PET-OMAD-S (machine-learned potential) run on GaAlBi2 (P-4m2, No. 115) finished: modulus of rigidity (Hill average) = 19.53 GPa, Hill-averaged Young's modulus = 50.63 GPa, stiffness matrix element C11 = 71.25 GPa, stiffness matrix element C12 = 20.34 GPa, stiffness matrix element C13 = 32.82 GPa, stiffness matrix element C33 = 57.97 GPa